GaMe3 adsorbed on Si(111), with one OH on each top Si atom (coverage 0.87 per nm², intact) was studied in r2SCAN+rVV10 (remark: an idealized termination), where its change in vacuum level on adsorption equals 0.47 eV.